DFT results

Q: What does r2SCAN meta-GGA give for L12 Cu₃Au (Pm3̄m, cubic)?
A: The theoretical density is 12.36 g cm⁻³, the energy relative to the most stable decomposition products is -10 meV atom⁻¹, the cohesive energy E_c is 3.82 eV per atom and the D(E_F) is 0.26 per eV per atom.